First-principles data

| Compound | Space group | Case | Method | Result |
|---|---|---|---|---|
| YZrZn2 | Fm-3m | (110) surface, 4.8 Å film | HSE06 | work function 3.0 eV |
| monoclinic Rb$_{2}$Se$_{4}$Sn$_{2}$Sr(010) surface | C2/m, No. 12 | 4.2 Å thick layer | PET-OMat-S (machine-learned potential) | surface energy 0.2 J/m² |